Calculated properties

formula & system & functional & remark & result \\
\hline
atomic O adsorbed on aminated monoclinic HfO2(001), with 3.8 bridging NH2 and 3.8 bridging OH per nm² & coverage 0.95 per nm² & rev-vdW-DF2//r2SCAN+rVV10 & not checked against measurements; the surface is metastable, as it has a lower form; at best metastable, as a reacted form is lower in r2SCAN+rVV10; a bond of the surface opens & energy of adsorption, negative when adsorption is favorable -3.41 eV; E$_{ad}$ referenced to 0.5 O$_2$ -0.32 eV \\
a-InGaZnO (In:Ga:Zn = 1:1:2) & In atom (bonded to 6 O; 3.59 Å from the defect) at interstitial H (charge -1; as H on metal; nearest metals Zn at 1.8 Å, In at 1.9 Å, Zn at 2.9 Å, Ga at 3.0 Å and Zn at 3.2 Å) & r²SCAN & such values missed their lab check, which had only other elements; a learned potential made the glass; usually not the lowest form at this charge & ¹¹⁵In quadrupole coupling C_Q (eQV_zz/h) -123 MHz; quadrupolar asymmetry 0.38 \\